When rhombohedral AgBiSe2 is calculated with r2SCAN+rVV10, the median energy of the optical transitions is 2.589 eV.
We ran DFT (r2SCAN) on yttrium gallium nitride (Y5Ga3N8) (space group C222) (at the lattice parameters of Sc5Ga3N8) and found that its median energy of the optical transitions is 6.613 eV.
We ran BEEF-vdW on YLuCd2P2O2 (space group P2/m) and found that its median energy of the optical transitions is 4.431 eV.
When Ca3Ga3Sn2VO14 (space group P321) (on the lattice of Ca3Al3Sn2VO14) is calculated with DFT (r2SCAN), the median energy of the optical transitions is 7.466 eV.
When cesium indium fluoride (Cs3InF6) (space group I4/mmm) is calculated with DFT (r2SCAN), the median energy of the optical transitions is 13.94 eV.
When silver indium gallium sulfide (Ag2InGaS4) (space group I-42m) is calculated with DFT (r2SCAN), the median energy of the optical transitions is 5.727 eV.
We ran mBJ on hafnium vanadium tungsten oxide (HfV2WO10) (space group P4) (at 10 GPa) and found that its median energy of the optical transitions is 6.350 eV.
When CdPbSeTe (space group P4/nmm) (at 1 GPa) is calculated with MS-B86bl, the median energy of the optical transitions is 2.232 eV.
When gallium fluoride (Ga2F3) (space group C2/m) is calculated with DFT (r2SCAN), the median energy of the optical transitions is 5.596 eV.
We ran DFT (r2SCAN) on lead tin zinc selenide (Pb2SnZnSe4) (space group Pm) and found that its median energy of the optical transitions is 4.077 eV.
When Al4Si3GeO14 (space group R-3m) (at the lattice parameters of Sc4Si3GeO14) is calculated with DFT (r2SCAN), the median energy of the optical transitions is 11.43 eV.
When AgAlGeS4 (space group I-4) is calculated with DFT (r2SCAN), the median energy of the optical transitions is 6.466 eV.
We ran r2SCAN+D3(BJ) on Bi4Ge3O12 (space group I4/mmm) (uniaxial strain ε = +4.5% along [110]) and found that its median energy of the optical transitions is 6.966 eV, its energy relative to the unstrained cell is 15.33 meV/atom and its uniaxial stress, positive in tension is 9.221 GPa.
We ran DFT (r2SCAN) on CsBrF6 (space group R-3m) (at the lattice parameters of CsClF6) and found that its median energy of the optical transitions is 7.752 eV.
We ran G0W0+BSE on Al2SeSCl2 (space group Pm) (uniaxial strain ε = -1.2% along [010]) and found that its median energy of the optical transitions is 8.656 eV.
We ran DFT (PBEsol) on In2VAsO8 (space group I-4) and found that its median energy of the optical transitions is 6.377 eV.
When gallium chloride (GaCl3) (space group P-1) (at 2 GPa) is calculated with rev-vdW-DF2, the median energy of the optical transitions is 8.607 eV.
When tetragonal SrSnO3 (space group I4/mcm) is calculated with DFT (LDA), the median energy of the optical transitions is 8.588 eV.
We ran DFT (r2SCAN) on MoO3-II (space group P21/m) (+1.5% shear strain between [100] and [010]) and found that its median energy of the optical transitions is 5.872 eV.
We ran DFT (PBEsol) on BaSrCu2Se2F2 (space group P4mm) and found that its median energy of the optical transitions is 5.139 eV.
When Hg2Mg2S3Te (space group Cm) is calculated with DFT (r2SCAN), the median energy of the optical transitions is 4.956 eV.
When InNbP2O8 (space group C2/m) is calculated with HSE06+BSE, the median energy of the optical transitions is 5.952 eV.
We ran DFT (r2SCAN) on yttrium indium copper telluride (YInCu2Te4) (space group P2/m) and found that its median energy of the optical transitions is 3.025 eV.
We ran DFT (PBEsol) on RhGeS (space group P21/c) (on the lattice of RhSnS) and found that its median energy of the optical transitions is 1.764 eV.
We ran DFT (r2SCAN) on Fr3RbBrCl3 (space group Amm2) (at the lattice parameters of Fr3KBrCl3) and found that its median energy of the optical transitions is 10.90 eV.
When InS (space group Pnnm) (+1.12% shear strain between [010] and [100]) is calculated with DFT (r2SCAN), the median energy of the optical transitions is 4.635 eV, the energy relative to the unstrained cell is 0.297 meV/atom and the shear stress is 0.342 GPa.
We ran DFT (PBEsol) on FrKAlAgCl6 (space group F-43m) and found that its median energy of the optical transitions is 9.007 eV, its Poisson's ratio (Hill average) is 0.347, its longitudinal speed of sound in a polycrystal is 3.527 km/s, its transverse speed of sound in a polycrystal is 1.706 km/s and its elastic Debye temperature is 194.3 K.
We ran G0W0+BSE on Y2Se3 (space group P-3m1) (+1.5% shear strain between [1-100] and [0001]) and found that its median energy of the optical transitions is 4.804 eV.
We ran HSE06+BSE on C3H3BrO2 (space group Cmc2_1) (at 4 GPa) and found that its median energy of the optical transitions is 7.792 eV.
We ran mBJ on strontium bismuth oxide (SrBiO3) (space group C2/m) and found that its median energy of the optical transitions is 4.060 eV.
When Pb4CdTe5 (space group I4/mmm) is calculated with revTPSS, the median energy of the optical transitions is 2.089 eV.
When Cs2GeClBr3 (space group Immm) is calculated with DFT (LDA), the median energy of the optical transitions is 5.160 eV.